the aqueous oxidation of the Si-As bond of SiF3-AsH2 (a cluster model of arsenic-doped silicon) by HO2⁻, 3 further explicit waters, etchant at 1 mol/L, multistep oxidation
functional: ωB97M-V/SMD//B3LYP-D4
remark: this method missed its lab check; the change with temperature is unreliable
Gibbs energy barrier at 80 °C (largest rise from the reactants or any minimum reached first): 47.1 kJ/mol
log10 of the Eyring rate per bond in s⁻¹ (80 °C, 1 mol/L of etchant): 5.9

the aqueous oxidation of the Si-Si bond of SiF3-SiH2CH3 (a cluster model of carbon-doped silicon) by HO2⁻, 3 further explicit waters, etchant at 1 mol/L, multistep oxidation
functional: ωB97M-V/SMD//B3LYP-D4
remark: this method missed its lab check; the change with temperature is unreliable; another path, with a much lower barrier, may be taken instead
Gibbs energy barrier at 80 °C (largest rise from the reactants or any minimum reached first): 36.2 kJ/mol
log10 of the Eyring rate per bond in s⁻¹ (80 °C, 1 mol/L of etchant): 7.5

the aqueous cleavage of the Ge-O bond of Ge(OGeH3)(OH)2-OGeH3 (a cluster model of GeO2) by OH⁻, 3 further explicit waters, etchant at 1 mol/L, associative path
functional: ωB97M-V/SMD//B3LYP-D4
remark: this method missed its lab check; the change with temperature is unreliable
Gibbs energy barrier at 80 °C (largest rise from the reactants or any minimum reached first): 41.8 kJ/mol
log10 of the Eyring rate per bond in s⁻¹ (80 °C, 1 mol/L of etchant): 6.7

H3O⁺ acid hydrolysis of the Si-H bond in Si(SiH3)2F-H in aqueous solution (Si cluster model), extra explicit waters: 3, etchant: 1 M, mechanism: associative
functional: ωB97M-V/SMD//B3LYP-D4
remark: this method missed its lab check; the change with temperature is unreliable; probably too high, as the hydronium must stay beside the bond
Gibbs energy barrier at 80 °C (largest rise from the reactants or any minimum reached first): 119.4 kJ/mol
log10 of the Eyring rate per bond in s⁻¹ (80 °C, 1 mol/L of etchant): -4.8
Gibbs energy barrier at 160 °C (largest rise from the reactants or any minimum reached first): 134.3 kJ/mol
log10 of the Eyring rate per bond in s⁻¹ (160 °C, 1 mol/L of etchant): -3.2

Ge–Si bond cleavage in GeH2(SiH3)-SiH3 (a cluster model of SiGe) by F⁻ in aqueous solution, 1 explicit waters beyond the reactants, c(etchant) = 1 mol/L, direct, no adduct
functional: ωB97M-V/SMD//B3LYP-D4
remark: this method missed its lab check; the change with temperature is unreliable; with so few waters the barrier may be far off; ωB97M-V's barriers for Ge and SiGe are far above those from measured etch rates
Gibbs energy barrier at 80 °C (largest rise from the reactants or any minimum reached first): 141.3 kJ/mol
log10 of the Eyring rate per bond in s⁻¹ (80 °C, 1 mol/L of etchant): -8.0

reaction of TaO(OH)2-NHTaO(OH)2 (a model cluster for the oxidized tantalum nitride surface) with H2O2 in water that breaks the Ta–N bond without O–O cleavage, 3 additional explicit water molecules, 1 M etchant, pathway in which the metal first binds the incoming group
functional: ωB97M-V/SMD//B3LYP-D4
remark: this method missed its lab check; the change with temperature is unreliable; the metal has fewer neighbors than in many solids, so may react far more easily than its film; the metal may hold too few waters; ωB97M-V's barriers on metals are below measured ones; forms with a further bridge, which can be much lower, were left out
Gibbs energy barrier at 80 °C (largest rise from the reactants or any minimum reached first): 43.8 kJ/mol
log10 of the Eyring rate per bond in s⁻¹ (80 °C, 1 mol/L of etchant): 6.4

Zr-O bond breaking by H3PO4(aq) in ZrO2 modeled as a Zr(OH)3-OZr(OH)3 cluster, 3 additional explicit water molecules, 1 M etchant, pathway in which the metal first binds the incoming group
functional: ωB97M-V/SMD//B3LYP-D4
remark: this method missed its lab check; the change with temperature is unreliable; the metal has fewer neighbors than in many solids, so may react far more easily than its film; the metal may hold too few waters; ωB97M-V's barriers on metals are below measured ones; forms with a further bridge, which can be much lower, were left out
Gibbs energy barrier at 80 °C (largest rise from the reactants or any minimum reached first, even off the path): 54.6 kJ/mol
log10 of the Eyring rate per bond in s⁻¹ (80 °C, 1 mol/L of etchant): 4.8
Gibbs energy barrier at 160 °C (largest rise from the reactants or any minimum reached first, even off the path): 54.7 kJ/mol
log10 of the Eyring rate per bond in s⁻¹ (160 °C, 1 mol/L of etchant): 6.4

Si-O bond breaking by H3PO4(aq) in SiO2 modeled as a Si(OH)3-OSiH3 cluster, extra explicit waters: 2, etchant: 1 M, mechanism: associative
functional: ωB97M-V/SMD//B3LYP-D4
remark: this method missed its lab check; the change with temperature is unreliable
Gibbs energy barrier at 80 °C (largest rise from the reactants or any minimum reached first): 76.0 kJ/mol
log10 of the Eyring rate per bond in s⁻¹ (80 °C, 1 mol/L of etchant): 1.6
Gibbs energy barrier at 160 °C (largest rise from the reactants or any minimum reached first): 92.9 kJ/mol
log10 of the Eyring rate per bond in s⁻¹ (160 °C, 1 mol/L of etchant): 1.8